Computed values

the first transition state in the aqueous cleavage of the Si-Si bond of Si(OSiH3)2(SiH3)-SiH3 (a cluster model of silicon under its native oxide) by water, 3 further explicit waters, in pure water, direct path with no adduct; at this point: Si-O forms, Si-Si breaks and H transfer by B3LYP-D4/C-PCM → Si-Si distance (bond to the leaving group) 3.305 Å, magnitude of the imaginary frequency 524 cm-1, Si-O distance (forming bond) 1.723 Å, angle between the forming bond and the bond to the leaving group 175 degrees
transition state in the aqueous cleavage of the Si-Si bond of SiH3-SiH3 (a cluster model of silicon) by two HF, 3 further explicit waters, etchant at 1 mol/L, its parts already together, direct path with no adduct; at this point: Si-F forms, Si-Si breaks and 5 H transfers by B3LYP-D4/C-PCM → Si-Si distance (bond to the leaving group) 3.031 Å, magnitude of the imaginary frequency 118 cm-1, Si-F distance (forming bond) 1.690 Å, angle between the forming bond and the bond to the leaving group 167 degrees
sixth transition state in the aqueous cleavage of the Si-Si bond of Si(NH2)3-SiH3 (a cluster model of silicon-rich nitride) by HF, 3 further explicit waters, etchant at 1 mol/L, associative path; at this point: H transfer by B3LYP-D4/C-PCM → Si-Si distance (bond to the leaving group) 4.261 Å, magnitude of the imaginary frequency 1118 cm-1